{"compound": "InGaZnO₄ in the amorphous state", "system": "O atom (neighbours Ga at 1.84 Å (which has 3 O), In at 2.14 Å (6 O), In at 2.28 Å (6 O); 2.87 Å from the defect) at an O vacancy (charge +1; the missing O was bonded to 2 Ga and 1 Zn; nearest metals Ga at 1.8 Å, Ga at 1.8 Å, Zn at 2.4 Å, Ga at 3.9 Å and In at 3.9 Å)", "method": "r2SCAN", "remark": "not checked against measurements; a learned potential made the glass; this form is never the stable one in HSE06", "¹⁷O a_iso [MHz]": -32.9, "smallest-magnitude principal component of the oxygen-17 hyperfine interaction [MHz]": -17.5, "¹⁷O HFC tensor principal value of intermediate magnitude [MHz]": -18.4, "¹⁷O HFC tensor principal value of greatest magnitude [MHz]": -62.8}